BLYP predicts that Au2SeSO8 (P-4) (remark: doubtful: it includes the strain energy of another functional's geometry) has an energy of mixing from AuSO4 and AuSeO4 in the I-4 structure of 1.445 meV/atom.